DFT results

crystal, symmetry, case, method, result
Fe3Co2Ir3, R-3m, -, r2SCAN+DMFT at 600 K with a fixed double counting, relative change in ρ at one-tenth of the assumed scattering rate 17 %; DMFT-calculated S²/ρ in the PM phase at 600 K 0.0 μW/(cm K²); DMFT electronic thermal conductivity κe at 600 K 24.5 W m⁻¹ K⁻¹
NaFe4P12, Im-3, "double counting: fixed, bands: r2scan, kelvin: 600", r2SCAN+DMFT at 600 K with a fixed double counting, relative change in ρ at one-tenth of the assumed scattering rate 43 %; paramagnetic-state electron thermal conductivity at 600 K from dynamical mean-field theory 7.7 W m⁻¹ K⁻¹
FeCo3, Fm-3m, -, r2SCAN+DMFT at 600 K with a fixed double counting, relative change in ρ at one-tenth of the assumed scattering rate 15 %; DMFT-calculated S²/ρ in the PM phase at 600 K 0.3 μW/(cm K²); paramagnetic-state electron thermal conductivity at 600 K from dynamical mean-field theory 24.2 W m⁻¹ K⁻¹
VPt3, P63/mmc, "double counting: fixed, bands: r2scan, kelvin: 600", r2SCAN+DMFT at 600 K with a fixed double counting, relative change in ρ at one-tenth of the assumed scattering rate 73 %
Ba4ScCrW2O12, R-3m, "double counting: following, bands: r2scan, kelvin: 600", r2SCAN+DMFT at 600 K, relative change in ρ at one-tenth of the assumed scattering rate 50 %
Sr3TiV2O9, P-3m1, "double counting: following, bands: r2scan, kelvin: 600", r2SCAN+DMFT at 600 K, relative change in ρ at one-tenth of the assumed scattering rate 60 %
Ba122, I4/mmm, "j: 0.5, double counting: fixed, bands: r2scan, kelvin: 600", r2SCAN+DMFT at 600 K with J = 0.5 eV and a fixed double counting, relative change in ρ at one-tenth of the assumed scattering rate 64 %
kagome FeSn, P6/mmm, "double counting: fixed, bands: r2scan, kelvin: 600", r2SCAN+DMFT at 600 K with a fixed double counting, relative change in ρ at one-tenth of the assumed scattering rate 13 %; paramagnetic-state electron thermal conductivity at 600 K from dynamical mean-field theory 9.0 W m⁻¹ K⁻¹
NaLaCo4P4, P4/mmm, -, r2SCAN+DMFT at 600 K with a fixed double counting, relative change in ρ at one-tenth of the assumed scattering rate 76 %
MnPd2, Pnma, -, r2SCAN+DMFT at 600 K with a fixed double counting, relative change in ρ at one-tenth of the assumed scattering rate 29 %; DMFT-calculated S²/ρ in the PM phase at 600 K 11.5 μW/(cm K²); paramagnetic-state electron thermal conductivity at 600 K from dynamical mean-field theory 17.0 W m⁻¹ K⁻¹
LiTaCo2, Fm-3m, "double counting: fixed, bands: r2scan, kelvin: 600", r2SCAN+DMFT at 600 K with a fixed double counting, relative change in ρ at one-tenth of the assumed scattering rate 88 %
Mn2GeN3, Cmc21, "double counting: fixed, bands: r2scan, kelvin: 600", r2SCAN+DMFT at 600 K with a fixed double counting, relative change in ρ at one-tenth of the assumed scattering rate 3 %; DMFT-calculated S²/ρ in the PM phase at 600 K 0.8 μW/(cm K²); paramagnetic-state electron thermal conductivity at 600 K from dynamical mean-field theory 2.9 W m⁻¹ K⁻¹